First-principles data

- monoclinic NaSb(001) slab [P21/c], 11.0 Å film: SevenNet-0 (machine-learned potential) E_surf 0.14 J/m^2